Calculated properties

HfNb5C6 (C2/m) by RPBE -> adsorption energy of atomic hydrogen at the GGA-RPBE level 0.29 eV
(111) tetragonal intermetallic Ti4CuGa11 surface (I4/mmm) by RPBE -> adsorption energy of atomic hydrogen at the GGA-RPBE level -0.10 eV